{"formula": "[Ni(NO3)3(H2O)3]- (solvent: water)", "case": "octahedral, triplet, ligand bound by 3 O; ligand, in any protonation state: nitrate", "xc": "B3LYP-D4/C-PCM with 12 explicit outer waters", "mean bond length from Ni to the ligand's O [Å]": 2.111, "mean bond length from Ni to water [Å]": 2.066, "number of hydrogen bonds donated to the outer waters": 3, "number of hydrogen bonds accepted from the outer waters": 7}